Simulation summary

| Compound | Symmetry | Functional | Result | expt. |
|---|---|---|---|---|
| Y$_{2}$In$_{3}$Ga$_{3}$ | #47 | DFT-r2SCAN | ħω_p (intraband, unscreened) 6.13 eV; lowest bare plasma energy over all polarisations 5.70 eV; lowest plasmon frequency 13.08 eV; plasmonic FOM (−Re ε/Im ε) at 633 nm 0.50; solar absorptance α$_{s}$ (opaque) 28 %; visible light transmittance of a 10 nm film 15 % | - |
| La$_{2}$Pt$_{3}$AuAs$_{4}$ | #115 | DFT-r2SCAN | ħω_p (intraband, unscreened) 3.55 eV; lowest bare plasma energy over all polarisations 2.29 eV; lowest plasmon frequency 13.36 eV; solar absorptance α$_{s}$ (opaque) 46 %; visible light transmittance of a 10 nm film 27 %; hyperbolic bandwidth 0.00 eV | - |
| NiPd | #63 | DFT-r2SCAN | ħω_p (intraband, unscreened) 5.47 eV; lowest bare plasma energy over all polarisations 5.01 eV; lowest plasmon frequency 23.78 eV; plasmonic FOM (−Re ε/Im ε) at 633 nm 0.55; solar absorptance α$_{s}$ (opaque) 29 %; visible light transmittance of a 10 nm film 20 % | - |
| BaCa$_{2}$MgIn$_{4}$ | #166 | DFT-r2SCAN | ħω_p (intraband, unscreened) 2.42 eV; lowest bare plasma energy over all polarisations 1.90 eV; lowest plasmon frequency 10.28 eV; plasmonic FOM (−Re ε/Im ε) at 633 nm 0.67; solar absorptance α$_{s}$ (opaque) 35 %; visible light transmittance of a 10 nm film 28 % | - |
| Ta$_{3}$Ir | #223 | DFT-r2SCAN | ħω_p (intraband, unscreened) 3.81 eV; lowest plasmon frequency 23.36 eV; solar absorptance α$_{s}$ (opaque) 37 %; visible light transmittance of a 10 nm film 11 %; ⟨ε$_{2}$^inter⟩ (800–2500 nm) 54 | - |
| Zr$_{5}$Ru | #12 | DFT-r2SCAN | ħω_p (intraband, unscreened) 3.99 eV; lowest bare plasma energy over all polarisations 3.31 eV; lowest plasmon frequency 16.86 eV; solar absorptance α$_{s}$ (opaque) 39 %; visible light transmittance of a 10 nm film 20 %; hyperbolic bandwidth 0.00 eV | - |
| Ti$_{2}$Mo$_{2}$C$_{3}$ | #12 | DFT-r2SCAN | ħω_p (intraband, unscreened) 4.04 eV; lowest bare plasma energy over all polarisations 3.15 eV; lowest plasmon frequency 23.83 eV; solar absorptance α$_{s}$ (opaque) 46 %; visible light transmittance of a 10 nm film 21 %; hyperbolic bandwidth 0.00 eV | - |
| ScNiPtAl | F-43m | DFT-r2SCAN | ħω_p (intraband, unscreened) 3.51 eV; lowest plasmon frequency 15.14 eV; plasmonic FOM (−Re ε/Im ε) at 633 nm 0.37; solar absorptance α$_{s}$ (opaque) 41 %; visible light transmittance of a 10 nm film 44 %; ⟨ε$_{2}$^inter⟩ (800–2500 nm) 51 | - |
| NiPdZn$_{2}$ | #123 | DFT-r2SCAN | ħω_p (intraband, unscreened) 6.64 eV; lowest bare plasma energy over all polarisations 5.90 eV; lowest plasmon frequency 12.42 eV; plasmonic FOM (−Re ε/Im ε) at 633 nm 0.46; solar absorptance α$_{s}$ (opaque) 35 %; visible light transmittance of a 10 nm film 34 % | - |
| YRhZn | #189 | DFT-r2SCAN | ħω_p (intraband, unscreened) 3.79 eV; lowest bare plasma energy over all polarisations 3.63 eV; lowest plasmon frequency 13.37 eV; plasmonic FOM (−Re ε/Im ε) at 633 nm 0.04; solar absorptance α$_{s}$ (opaque) 38 %; visible light transmittance of a 10 nm film 21 % | - |
| CaPt2Au4 | I4/mmm | DFT-r2SCAN | ħω_p (intraband, unscreened) 4.59 eV; lowest bare plasma energy over all polarisations 3.56 eV; plasmonic FOM (−Re ε/Im ε) at 633 nm 0.41; solar absorptance α$_{s}$ (opaque) 39 %; visible light transmittance of a 10 nm film 32 %; hyperbolic bandwidth 0.00 eV | - |
| Ti$_{3}$InB | #221 | DFT-r2SCAN | ħω_p (intraband, unscreened) 1.51 eV; lowest plasmon frequency 9.43 eV; solar absorptance α$_{s}$ (opaque) 49 %; visible light transmittance of a 10 nm film 14 %; ⟨ε$_{2}$^inter⟩ (800–2500 nm) 17 | - |
| Nb$_{2}$Rh$_{3}$Pd$_{3}$ | #47 | DFT-r2SCAN | ħω_p (intraband, unscreened) 3.69 eV; lowest bare plasma energy over all polarisations 3.38 eV; lowest plasmon frequency 9.20 eV; solar absorptance α$_{s}$ (opaque) 37 %; visible light transmittance of a 10 nm film 9 %; hyperbolic bandwidth 0.00 eV | - |
| Ca$_{8}$RhAu$_{2}$ | #12 | DFT-r2SCAN | ħω_p (intraband, unscreened) 2.90 eV; lowest bare plasma energy over all polarisations 2.61 eV; lowest plasmon frequency 10.16 eV; plasmonic FOM (−Re ε/Im ε) at 633 nm 0.54; solar absorptance α$_{s}$ (opaque) 39 %; visible light transmittance of a 10 nm film 43 % | - |
| La$_{3}$Ni$_{4}$Cu$_{2}$ | #12 | DFT-r2SCAN | ħω_p (intraband, unscreened) 3.12 eV; lowest bare plasma energy over all polarisations 2.87 eV; lowest plasmon frequency 11.61 eV; plasmonic FOM (−Re ε/Im ε) at 633 nm 0.08; solar absorptance α$_{s}$ (opaque) 41 %; visible light transmittance of a 10 nm film 20 % | - |
| Sr3Cu2Si4 | C2/m | DFT-r2SCAN | ħω_p (intraband, unscreened) 3.29 eV; lowest bare plasma energy over all polarisations 1.79 eV; lowest plasmon frequency 12.96 eV; solar absorptance α$_{s}$ (opaque) 58 %; visible light transmittance of a 10 nm film 44 %; hyperbolic bandwidth 0.00 eV | - |
| ZrNbCu$_{2}$Sn$_{4}$ | #99 | DFT-r2SCAN | ħω_p (intraband, unscreened) 2.53 eV; lowest bare plasma energy over all polarisations 1.76 eV; lowest plasmon frequency 15.75 eV; solar absorptance α$_{s}$ (opaque) 44 %; visible light transmittance of a 10 nm film 16 %; hyperbolic bandwidth 0.00 eV | - |
| Sc$_{4}$Pd$_{7}$Ga$_{6}$ | #229 | DFT-r2SCAN | ħω_p (intraband, unscreened) 3.18 eV; lowest plasmon frequency 13.68 eV; plasmonic FOM (−Re ε/Im ε) at 633 nm 0.39; solar absorptance α$_{s}$ (opaque) 40 %; visible light transmittance of a 10 nm film 36 %; ⟨ε$_{2}$^inter⟩ (800–2500 nm) 48 | - |
| MoNiP | #62 | DFT-r2SCAN | ħω_p (intraband, unscreened) 3.17 eV; lowest bare plasma energy over all polarisations 3.06 eV; lowest plasmon frequency 23.33 eV; solar absorptance α$_{s}$ (opaque) 46 %; visible light transmittance of a 10 nm film 22 %; hyperbolic bandwidth 0.00 eV | - |
| CaAuGe | Pnma | DFT-r2SCAN | ħω_p (intraband, unscreened) 2.76 eV; lowest bare plasma energy over all polarisations 1.56 eV; lowest plasmon frequency 12.97 eV; solar absorptance α$_{s}$ (opaque) 50 %; visible light transmittance of a 10 nm film 26 %; hyperbolic bandwidth 0.04 eV | - |
| ThPtIn | P-62m | DFT-r2SCAN | ħω_p (intraband, unscreened) 2.86 eV; lowest bare plasma energy over all polarisations 2.28 eV; lowest plasmon frequency 13.91 eV; solar absorptance α$_{s}$ (opaque) 45 %; visible light transmittance of a 10 nm film 20 %; hyperbolic bandwidth 0.00 eV | - |
| Pt4Cu3Zn | I4/mmm | DFT-r2SCAN | ħω_p (intraband, unscreened) 5.75 eV; lowest bare plasma energy over all polarisations 5.49 eV; plasmonic FOM (−Re ε/Im ε) at 633 nm 0.65; solar absorptance α$_{s}$ (opaque) 32 %; visible light transmittance of a 10 nm film 30 %; hyperbolic bandwidth 0.00 eV | - |
| rhodium (Rh) | #63 | DFT-r2SCAN | ħω_p (intraband, unscreened) 5.36 eV; lowest bare plasma energy over all polarisations 4.37 eV; lowest plasmon frequency 9.30 eV; plasmonic FOM (−Re ε/Im ε) at 633 nm 0.79; solar absorptance α$_{s}$ (opaque) 20 %; visible light transmittance of a 10 nm film 9 % | Rh (Fm-3m): plasma energy = 4.16 eV (from infrared Drude fit, optical) |
| TbCuIn | P-62m | DFT-r2SCAN | ħω_p (intraband, unscreened) 3.63 eV; lowest bare plasma energy over all polarisations 2.44 eV; lowest plasmon frequency 13.29 eV; solar absorptance α$_{s}$ (opaque) 43 %; visible light transmittance of a 10 nm film 25 %; hyperbolic bandwidth 0.00 eV | - |